DFT results

With a search for surface states (r2SCAN+rVV10), we obtain for BaIn2P2 [P21/m] a calculated energy depth to which empty surface states extend into the bandgap of 0.00 eV, a calculated energy by which filled surface states extend into the bandgap of 0.00 eV and a calculated energy range of the band gap covered by surface states of 0.00 eV.

Calculations on Sc3Cu4Ge4 [Immm] with r²SCAN yield a volume of 15.7 Å³ per atom.

With HSE06, we obtain for orthorhombic perovskite KNbO3 a calculated minimum direct band gap of 4.57 eV, a calculated fundamental gap including spin–orbit effects of 3.61 eV, a crystal density of 4.61 g/cc and an energy relative to competing phases of -54 meV/atom. In experiments on KNbO3 (Amm2), the density is 4.62 g/cm³ (distorted perovskite).

With r2SCAN+rVV10, we obtain for Cs2W(O2)4 [P21/c] a crystal density of 5.03 g/cc, an energy relative to competing phases of 253 meV/atom and an energy of cohesion of 4.28 eV per atom.

With r²SCAN, we obtain for LaMg6Sn2 [P4/mmm] a net magnetization of 0.00 μ_B/atom.

Calculations on Pd2SnAs [P21/c] with r²SCAN yield a net magnetization of 0.00 μ_B/atom.

Calculations on LaPd2Ge2 [I4/mmm] with r²SCAN yield a formation enthalpy of -0.89 eV per atom.

Calculations on the (0001) surface of WSeS [P-3m1] with r2SCAN+rVV10 (remark: about 0.7 eV less on a face of like energy) yield a semi-local DFT electron affinity (EA) of 4.41 eV and an ionization potential (semilocal DFT) of 5.41 eV.